Li3BF2 (space group P-6m2) | r2SCAN+rVV10 | mean atomic volume: 9 Å³/atom
rhombohedral Mg₄N₂Se (space group R-3m, No. 166) | r2SCANh | mean atomic volume: 16 Å³/atom